At the transition-state theory on RPBE with r²SCAN+rVV10's prefactor level, Ru_1 on Cu(100) (remark: the same calculation in r2SCAN+rVV10 missed its lab check on barriers; the prefactor is assumed, and may be tenfold off) shows an exchange rate per path with a surface atom at 25 °C of 250 s⁻¹, an exchange rate per path with a surface atom at 100 °C of 28000 s⁻¹, an exchange rate per path with a surface atom at 250 °C of 6.1e+06 s⁻¹ and an exchange rate per path with a surface atom at 400 °C of 1.2e+08 s⁻¹.